[r²SCAN] LiSmSn (space group P6_3mc, #186): average volume per atom = 24 Å³ per atom
[r²SCAN + spin-orbit coupling] Hf2Li6O7 (space group C2/c, #15): valence-band spin splitting = 0.00 meV, linear spin-splitting coefficient for holes = 0.00 eV Å, magnitude of the conduction-band spin splitting = 0.00 meV, spin-splitting coefficient α_CB = 0.00 eV Å
[r²SCAN+rVV10] C6H3Li2N3O7 (space group P2_1, #4): ⟨q_Bader⟩(Li) = 0.91 e, ⟨q_Bader⟩(C) = 0.97 e, ⟨q_Bader⟩(O) = -0.99 e, ⟨q_Bader⟩(N) = -0.55 e, ⟨q_Bader⟩(H) = 0.30 e
[r²SCAN+rVV10] CaIn2SnCl6 (space group R3): Cl 3p PDOS per atom integrated over occupied states = 5.5, band center ε_3p − E_VBM of occupied Cl states = -2.66 eV
[r²SCAN] B4RuW (space group P-6m2, #187): λ at the reflectance dip = 570 nm, reflectance at the dip = 40 %
[r²SCAN] Ba8CuSi16 (space group Pm, #6): shear modulus μ = 18.3 GPa, Young's modulus = 46.5 GPa, negative ratio of transverse to axial strain = 0.27, mass density = 3.71 g/cm³, bulk modulus B = 33.9 GPa, elastic anisotropy (universal index) = 0.85
[r²SCAN+rVV10] cadmium diarsenide (space group P4_12_12, #92): shear modulus μ = 21.9 GPa, Young's modulus = 57.7 GPa, negative ratio of transverse to axial strain = 0.32, mass density = 5.37 g/cm³, bulk modulus B = 52.6 GPa, elastic anisotropy (universal index) = 0.25; vs measured: CdAs2 (tetragonal, I4122): density 5.64 g/cm³
[r²SCAN] Ga4Pt2ScY (space group Amm2, #38): Ga 4s PDOS per atom integrated over occupied states = 1.1, centroid of the occupied Ga 4s PDOS (E_F = 0) = -6.96 eV, Ga 4p PDOS per atom integrated over occupied states = 2.3, centroid of the occupied Ga 4p PDOS (E_F = 0) = -3.34 eV
[r²SCAN] Co4Sn12Y (space group Im-3, #204): magnitude of the Co spin magnetic moment with spin-orbit coupling = 0.70 μB
[r²SCAN] AlFe2Ti (space group P4/mmm, #123): magnetic moment per atom = 0.7 μB per atom; vs measured: AlFe2Ti (phase not stated): saturation moment per atom 0.0275 μB (4.2 K)
[r²SCAN+U] Ca2Cl2NiO10Te4 (space group P-1, #2): electron effective mass m_n* (density of states) = 1.9 m_0, effective density of states at the conduction band edge at room temperature = 6.5e+19 cm⁻³, energy difference from the first conduction band to the next with the same spin = 0.27 eV, E_CBM(opposite spin) − E_CBM = 0.20 eV, hole effective mass m_p* = 5.9 m_0, effective hole mass for density of states calculations = 5.7 m_0
[r²SCAN] Ni2PdSb6 (space group P-31m, #162): B_0 = 92 GPa
[r²SCAN] Ir4P4Sc3 (space group Immm, #71): ⟨q_Bader⟩(Sc) = 1.61 e, ⟨q_Bader⟩(Ir) = -0.65 e, ⟨q_Bader⟩(P) = -0.56 e
[r²SCAN] Ca6CuAg2 (space group Immm): orbital-resolved DOS at E_F for Ca 3d (eV⁻¹ per Ca atom) = 0.69, orbital-resolved DOS at E_F for Cu 3d (eV⁻¹ per Cu atom) = 0.049, orbital-resolved DOS at E_F for Ag 4d (eV⁻¹ per Ag atom) = 0.025
[r²SCAN] Au2La6Pd (space group P2_1/c, #14): computed band gap = 0.0 eV
[r²SCAN] ordered K0.5Na0.5O3 (space group P-1, #2): energy above hull (E_hull) = 19 meV per atom, cohesive energy of the solid = 3.03 eV per atom, mass density = 2.28 g/cm³
[r²SCAN+rVV10] Eu3US6 (space group R-3): worst-axis resistivity scaling figure of merit ρ_0 × λ = 197 ×10⁻¹⁶ Ω m², transport spin polarisation = 100 %
[r²SCAN] Lu4O26S4Te4 (space group P-1, #2): elastic stiffness C44 = 17.8 GPa, elastic stiffness C55 = 24.7 GPa, elastic stiffness C66 = 39.1 GPa, elastic stiffness C14 = -4.2 GPa, elastic stiffness C15 = -1.5 GPa, elastic stiffness C16 = 14.1 GPa
[r²SCAN] BiHfZr (space group P4/nmm, #129): computed band gap = 0.0 eV
[r²SCAN+U] Ba2CaCuF14V2 (space group C2/c, #15): V_zz(Ba) = 4.74 ×10²¹ V/m², EFG asymmetry parameter η at the Ba site = 0.45, absolute value of the nuclear quadrupole coupling constant of barium = 27.0 MHz, highest-frequency Ba NQR line = 14.0 MHz, V_zz(Ca) = 2.34 ×10²¹ V/m², EFG asymmetry parameter η at the Ca site = 0.77
[r²SCAN] LiPa5S8 (space group C2, #5): worst-axis resistivity scaling figure of merit ρ_0 × λ = 166 ×10⁻¹⁶ Ω m²
[r²SCAN + spin-orbit coupling] ZnMoO4 (space group C2/c): r2SCAN+SOC band gap = 2.97 eV; vs measured: ZnMoO4 (wolframite, P2/c): band gap 3.22 eV
[r²SCAN] ordered NbW1.5Mo1.5 (space group Immm, #71): computed band gap = 0.0 eV
[r²SCAN] Au3SrZn (space group I4mm, #107): ⟨q_Bader⟩(Sr) = 1.50 e, ⟨q_Bader⟩(Au) = -0.64 e, ⟨q_Bader⟩(Zn) = 0.41 e
[r²SCAN] MnTiV4 (space group C2/m, #12): Bader volume averaged over Ti sites = 11.2 Å³, Bader volume averaged over V sites = 13.9 Å³, Bader volume averaged over Mn sites = 16.6 Å³
[r²SCAN] As2CoMn3 (space group P-4m2, #115): shear modulus μ = 48.0 GPa, Young's modulus = 123 GPa, negative ratio of transverse to axial strain = 0.28, mass density = 6.94 g/cm³, bulk modulus B = 92.4 GPa, elastic anisotropy (universal index) = 0.15
[r²SCAN] Heusler MnNi2Si: site-resolved magnetic moment (Ni) = 0.33 μB, site-resolved magnetic moment (Mn) = 3.58 μB
[r²SCAN+rVV10] LiAgPb2Br6 (space group R3): formation enthalpy = -1.0 eV per atom
[r²SCAN] GaRh3V12 (space group Pmmm, #47): interband part of Im ε(ω) at a photon energy of 0.5 eV = 115, interband part of Im ε(ω) at a photon energy of 0.75 eV = 98, interband part of Im ε(ω) at a photon energy of 1 eV = 72, interband part of Im ε(ω) at a photon energy of 1.25 eV = 56, interband part of Im ε(ω) at a photon energy of 1.5 eV = 49, interband part of Im ε(ω) at a photon energy of 2 eV = 39
[r²SCAN+U] Li7O6Pu (space group R3, #146): Bader volume averaged over Li sites = 3.0 Å³, Bader volume averaged over Pu sites = 14.8 Å³, Bader volume averaged over O sites = 17.4 Å³
[HSE06] Au4HgP10 (space group R3m): computed band gap including spin-orbit coupling = 0.00 eV
[r²SCAN] AuSn3Y5 (space group P6_3/mcm, #193): Y 4d PDOS per atom integrated over occupied states = 2.0, centroid of the occupied Y 4d PDOS (E_F = 0) = -2.10 eV, Au 5d PDOS per atom integrated over occupied states = 9.6, centroid of the occupied Au 5d PDOS (E_F = 0) = -5.26 eV, Sn 5s PDOS per atom integrated over occupied states = 1.4, centroid of the occupied Sn 5s PDOS (E_F = 0) = -7.52 eV